Formula & Space group & System & Method & Remark & Result \\
\hline
Sb4SeTe5 & P1 & +0.5% biaxial strain in the (010) plane & r2SCAN+D3(BJ) & - & unit cell dimension a 4.259 angstrom; cell parameter along the b axis 7.315 angstrom; c-axis length 10.57 angstrom; ρ_calc 6.249 g/cm³; average nearest-neighbor distance ⟨d_NN⟩ 2.953 angstrom; minimum distance from Se to its nearest neighbors 2.753 angstrom \\
FePtNi6 & Cmcm & - & PBEsol & - & cell volume per atom 11 Å^3/atom \\
ordered Sn0.125Ge0.875 & P3m1 & - & PBEsol & - & E_f 0.0 eV atom⁻¹ \\
Cd4HfSnO8 & P2/m & at 2.5 GPa & PBE & doubtful & directional harmonic mean hole mass ⟨1/m_h*⟩⁻¹ 1.501 m_0 \\
RuCo2Si6 & P-3m1 & at 5 GPa & PBE & - & unit cell dimension a 3.776 angstrom; c-axis length 9.689 angstrom; ρ_calc 5.378 g/cm³; average nearest-neighbor distance ⟨d_NN⟩ 2.293 angstrom \\
HfZrSi2O8 & C222 & - & PBEsol & - & cell volume per atom 11 Å^3/atom \\
In2AlP2As & P3m1 & - & PBE & - & electron band mass 0.07 m_0 \\
WSeTe & P6_3mc & -1.5% biaxial strain in the (0001) plane & PBE+D3(BJ) & - & unit cell dimension a 3.336 angstrom; c-axis length 13.32 angstrom; ρ_calc 10.10 g/cm³; average nearest-neighbor distance ⟨d_NN⟩ 2.594 angstrom; minimum distance from W to its nearest neighbors 2.535 angstrom; maximum distance from W to its first-shell neighbors 2.711 angstrom \\
PbCdSnH2 & P3m1 & - & vdW-DF-cx & - & cell volume per atom 19 Å^3/atom \\
Ba2TiSnO6 & Pmm2 & +1% biaxial strain in the (010) plane & LAK & doubtful & directional harmonic mean hole mass ⟨1/m_h*⟩⁻¹ 1.148 m_0 \\
HfTi2GeO8 & Imm2 & - & PBE+U & - & directional harmonic mean hole mass ⟨1/m_h*⟩⁻¹ 1.936 m_0 \\
HfZrTi2Si4 & Pm & - & PBE & - & average DOS within approximately ±0.2 eV of the Fermi level 0.290 states/eV per atom \\